Formula & Case & Functional & Smallest WBI between Fe and a bonded Cl atom & max Wiberg BO for Fe–Cl bonds & Wiberg index for the iron–hydroxide bond & Fe–OH2 Wiberg bond index \\
\hline
aqueous [FeCl3(OH)(H2O)]⁻ & trigonal bipyramidal, sextet & ωB97M-V/SMD//B3LYP-D4 with no outer waters & 0.46 & 0.47 & 0.58 & 0.10 \\